At the HSE06 level, orthorhombic Cs3SI (Pnma) shows a computed smallest direct gap of 2.11 eV.

According to r2SCAN, triclinic BaCu3NbO5 (P-1) has a computed smallest direct gap of 1.25 eV.

At the HSE06 level, hexagonal Si3As2 (P63/mmc) shows a computed smallest direct gap of 1.64 eV and a computed E_gap with SO coupling of 1.64 eV.

At the HSE06 level, monoclinic Nd2CuRuO6 (P21/c) (remark: 4f levels left out) shows a computed smallest direct gap of 1.58 eV.

At the HSE06 level, rhombohedral Mg3Rh2H12 (R3) shows a computed smallest direct gap of 4.00 eV.

According to HSE06, tetragonal AcAgOSe (P4/nmm) has a computed smallest direct gap of 1.95 eV.

At the vdW-DF-cx level, monoclinic KSbTe2 (C2/c) shows a computed smallest direct gap of 0.81 eV.

According to r²SCANh, trigonal Fr3(TeO3)At (P3) has a computed smallest direct gap of 4.66 eV, a computed E_gap with SO coupling of 4.00 eV, a D_calc of 5.34 g/cm3 and a ΔE vs. competing phases of 40 meV/atom.

At the HSE06 level, cubic Ni2SnO4 (Fd-3m) shows a computed smallest direct gap of 2.21 eV.

According to HSE06, orthorhombic Zr5O2N4I4 (Pmm2) has a computed smallest direct gap of 2.54 eV and a computed E_gap with SO coupling of 2.27 eV.

At the SCAN level, orthorhombic BaSr3Si2 (Pmn21) shows a computed smallest direct gap of 0.31 eV.

According to r²SCANh, hexagonal BiTa7O19 (P-6c2) has a computed smallest direct gap of 4.38 eV, a D_calc of 8.84 g/cm3 and a ΔE vs. competing phases of -11 meV/atom.

In the lab, NaF (NaCl structure, Fm-3m) shows a band gap of 11.6 eV. At the r2SCAN level, cubic NaF (F-43m) shows a computed smallest direct gap of 6.26 eV.

According to HSE06, CO2-I has a computed smallest direct gap of 8.63 eV.

According to HSE06, Hg3As4O12I2 (P-1) has a computed smallest direct gap of 2.16 eV.

In experiments on B2O3 (amorphous), the density is 1.83 g/cm³ (vitreous, approximate). According to r²SCAN0, orthorhombic B2O3 (Pbcn) has a computed smallest direct gap of 12.16 eV, a D_calc of 3.15 g/cm3 and a ΔE vs. competing phases of 13 meV/atom.

According to HSE06, rhombohedral Mg2Zn2NiO5 (R-3m) has a computed smallest direct gap of 3.77 eV, a D_calc of 5.60 g/cm3 and a ΔE vs. competing phases of 67 meV/atom.

At the HSEsol level, tetragonal AgHg2InTe4 (P-42m) shows a computed smallest direct gap of 0.34 eV, a D_calc of 7.06 g/cm3 and a ΔE vs. competing phases of 5 meV/atom.

According to HSE06, tetragonal HgZnF4 (I41/a) has a computed smallest direct gap of 4.18 eV and a computed E_gap with SO coupling of 3.86 eV.

At the HSE06 level, AlBO3 (C2/m) shows a computed smallest direct gap of 8.46 eV.

At the HSE06 level, rhombohedral BiCrO3 (R3c) shows a computed smallest direct gap of 3.74 eV.

At the HSE06+D3 level, HfMoO5 (Pnma) shows a computed smallest direct gap of 4.07 eV and a D_calc of 4.50 g/cm3.

Measurements on NiFe2O4 (inverse spinel, Fd-3m) find a density of 5.33 g/cm³ (powder). According to r²SCANh, B-site ordered inverse spinel NiFe2O4 (P4122) has a computed smallest direct gap of 2.94 eV, a D_calc of 5.43 g/cm3 and a ΔE vs. competing phases of -39 meV/atom.

At the HSE06 level, cubic Tl2MnF6 (F-43m) shows a computed smallest direct gap of 2.63 eV, a D_calc of 6.09 g/cm3 and a ΔE vs. competing phases of 83 meV/atom.